TiFeCo4 [F-43m]
functional: r2SCAN-L
remark: doubtful: it includes the strain energy of another functional's geometry
energy of formation: -0.15 eV/atom

Hf$_2$CoNiSi$_4$ [Pm]
functional: SevenNet-l3i5 (machine-learned potential)
energy of formation: -0.61 eV/atom

La2Nb2O7 [C2/m]
functional: r2SCAN meta-GGA
energy of formation: -3.16 eV/atom

NbW$_2$Te$_6$ [Cm]
functional: r2SCAN meta-GGA
remark: doubtful: it includes the strain energy of another functional's geometry
energy of formation: -0.22 eV/atom